We ran r2SCAN on Zn₃Y₂Si in Pmc2₁ and found that its volume per atom is 19 A^3/atom.
When OsRb₂F₈ in Imm2 is calculated with r2SCAN, the theoretical bandgap energy is 1.6 eV.
When Ti2NbNi in P4/mmm is calculated with r2SCAN (remark: elastically unstable), the stiffness matrix element C11 is 165 GPa, the stiffness matrix element C12 is 184 GPa, the stiffness matrix element C13 is 126 GPa, the stiffness matrix element C33 is 162 GPa, the stiffness matrix element C44 is 55.9 GPa and the stiffness matrix element C66 is 50.6 GPa.
We ran r2SCAN on Cu₂Pd₅Nb in I4/mmm and found that its R at λ = 450 nm is 62 %, its R at λ = 550 nm is 63 %, its R at λ = 633 nm is 63 % and its R at λ = 650 nm is 64 %.
When LaPb₂RbCl₈ in Pmmm is calculated with r2SCAN+rVV10, the Rb 4p electron count per atom (filled states) is 6.0, the mean energy of the filled rubidium 4p states measured from the valence band edge is -8.10 eV, the Pb 6s electron count per atom (filled states) is 2.0, the mean energy of the filled lead 6s states measured from the valence band edge is -5.73 eV, the Pb 6p electron count per atom (filled states) is 1.2 and the La 5d electron count per atom (filled states) is 1.5.
We ran r2SCAN+rVV10 on C₁₈H₁₈ClN₃O₄ in P1 and found that its mean Bader basin volume V_Bader of C is 9.4 Å^3, its mean Bader basin volume V_Bader of H is 6.0 Å^3, its mean Bader basin volume V_Bader of O is 16.3 Å^3, its mean Bader basin volume V_Bader of N is 13.1 Å^3 and its mean Bader basin volume V_Bader of Cl is 27.0 Å^3.
We ran r2SCAN on AuNa₃S₂ in R-3c and found that its B0 is 31 GPa.
When CuSbBO₅ in C2/c is calculated with r2SCAN, the ρ is 5.50 g/cm^3.
When Sn₂Ba₃ in P4₃2₁2 is calculated with r2SCAN, the me* (∥ ab) is 1.3 mₑ and the electron effective mass along the c axis is 1.5 mₑ.
When Be₄PuH₁₂ in Im-3 is calculated with r2SCAN, the theoretical direct band gap is 2.34 eV and the theoretical energy gap including spin-orbit interaction is 1.93 eV.
We ran r2SCAN on CuFeYSi₂ in I-4m2 and found that its Y 4d partial density of states at the Fermi level per eV per Y atom is 0.51, its Fe 3d partial density of states at the Fermi level per eV per Fe atom is 0.86, its Cu 3d partial density of states at the Fermi level per eV per Cu atom is 0.077 and its Si 3p partial density of states at the Fermi level per eV per Si atom is 0.17.
When Al in R-3m is calculated with r2SCAN, the NN Al–Al separation is 2.82 Å.
When CsCr(SeO4)2 in P-3 is calculated with r2SCAN, the volume per atom is 16 A^3/atom.
When Al₅Au₃Sr₂ in Ibam is calculated with r2SCAN, the mean Bader effective charge QB of Sr is 1.38 e, the mean Bader effective charge QB of Au is -2.52 e and the mean Bader effective charge QB of Al is 0.96 e.
When Sn₃Gd₅O in I4/mcm is calculated with r2SCAN, the worst-axis ρ0λ is 132 ×10⁻¹⁶ Ω m² and the degree of spin polarization of the current is 100 %.
When InZn₂Pd₈ in Immm is calculated with r2SCAN, the zz component of the Zn electric-field-gradient tensor in its principal axis system is -1.35 ×10²¹ V/m², the asymmetry parameter of the electric field gradient at Zn is 0.48, the absolute value of eQV_zz/h at the zinc nucleus is 3.99 MHz, the maximum zinc nuclear quadrupole resonance (NQR) frequency is 1.15 MHz, the zz component of the In electric-field-gradient tensor in its principal axis system is -2.19 ×10²¹ V/m² and the asymmetry parameter of the electric field gradient at In is 0.42.
We ran r2SCAN on Ag₃OF in P2₁/c and found that its conduction-band effective mass along b is 0.77 mₑ, its effective electron mass at 18° to the c direction is 1.1 mₑ and its conduction-band effective mass 18° off the bc-plane normal is 2.0 mₑ.
When Sn₈MgLa₂ in P4/mmm is calculated with r2SCAN, the volume per atom is 28 A^3/atom.
When AlNi₂Ca₂ in Immm is calculated with r2SCAN, the stiffness matrix element C44 is 25.8 GPa, the stiffness matrix element C55 is 26.4 GPa and the stiffness matrix element C66 is 43.1 GPa.
We ran r2SCAN+rVV10 on AcSbOSe₂ in P4/nmm and found that its Sb 5p electron count per atom (filled states) is 2.2, its mean energy of the filled antimony 5p states measured from the valence band edge is -3.55 eV, its O 2p electron count per atom (filled states) is 4.6, its mean energy of the filled oxygen 2p states measured from the valence band edge is -2.56 eV, its Se 4p electron count per atom (filled states) is 4.5 and its mean energy of the filled selenium 4p states measured from the valence band edge is -2.36 eV.
When SnMgLi₂S₄ in I-4 is calculated with r2SCAN, the density of states effective mass for electrons is 0.48 mₑ, the effective density of states for electrons at room temperature is 8.4e+18 cm^-3, the energy separation between the two lowest conduction bands is 0.97 eV, the hole effective mass is 1.5 mₑ, the DOS effective mass m*_DOS (holes) is 2.6 mₑ and the effective density of states for holes at room temperature is 1.1e+20 cm^-3.
We ran r2SCAN+rVV10 on Cu₂GeTe₃ in Imm2 and found that its R at λ = 450 nm is 37 %, its R at λ = 550 nm is 34 %, its R at λ = 633 nm is 30 % and its R at λ = 650 nm is 30 %.
When RhMg₃Sr in P2₁/m is calculated with r2SCAN, the bare intraband plasma frequency ħω_p is 3.99 eV, the lowest unscreened intraband plasma energy over electric-field directions is 3.57 eV, the lowest-energy plasmon is 8.59 eV, the negative of the ratio of the real to the imaginary part of the permittivity at 633 nm is 0.92, the opaque-surface solar absorptance α_sol is 31 % and the T_vis of a 10 nm film is 37 %.
When AsO₂ in Pc is calculated with r2SCAN+rVV10, the conduction-band effective mass is 1.40 mₑ.
We ran r2SCAN on Ti₂CeO₆ in C2/c and found that its rigidity modulus is 59.8 GPa, its modulus of elasticity is 158 GPa, its Poisson's coefficient ν is 0.32, its ρ is 5.20 g/cm^3, its modulus of hydrostatic compression is 138 GPa and its universal anisotropy is 0.92.
When TcI₃Br in P2₁/m is calculated with r2SCAN+rVV10, the minimum Tc–Br interatomic distance is 2.48 Å and the minimum Tc–I interatomic distance is 2.67 Å.
We ran r2SCAN+rVV10 on CdSn3I6Br2 in C2/m and found that its zz component of the Cd electric-field-gradient tensor in its principal axis system is -1.85 ×10²¹ V/m², its asymmetry parameter of the electric field gradient at Cd is 0.41, its zz component of the Br electric-field-gradient tensor in its principal axis system is -20.2 ×10²¹ V/m², its asymmetry parameter of the electric field gradient at Br is 0.81, its absolute value of eQV_zz/h at the bromine nucleus is 151 MHz and its maximum bromine nuclear quadrupole resonance (NQR) frequency is 83.2 MHz.
When FeCdCl₄ in I-4 is calculated with HSE06, the magnitude of the largest Fe magnetic moment within atomic spheres is 3.51 μB.
When GaRhNb₂ in Pmmm is calculated with r2SCAN, the NN Nb–Nb separation is 2.69 Å and the minimum Rh–Ga interatomic distance is 2.73 Å.
We ran r2SCAN on V₂CaO₆ in Pmn2₁ and found that its ΔHf is -2.7 eV per atom. Experimentally, V2CaO6 (C2/m) has a formation enthalpy of -2329.3 kJ/mol (single crystal, 298 K).
We ran r2SCAN+rVV10 on BaRhB in P4/nmm and found that its plasma energy ħω_p is 1.35 eV, its Fermi velocity vF (rms) is 2.66 ×10⁵ m/s, its ρλ is 79.0 ×10⁻¹⁶ Ω m², its lowest plasma frequency ωp is 0.92 eV, its ħω_p (max) is 1.52 eV and its best-axis ρλ is 66.4 ×10⁻¹⁶ Ω m².
When PtNi₄Ca₂Ge₃ in P-4m2 is calculated with r2SCAN, the mean Bader basin volume V_Bader of Ca is 12.8 Å^3, the mean Bader basin volume V_Bader of Ni is 14.8 Å^3, the mean Bader basin volume V_Bader of Pt is 21.9 Å^3 and the mean Bader basin volume V_Bader of Ge is 18.5 Å^3.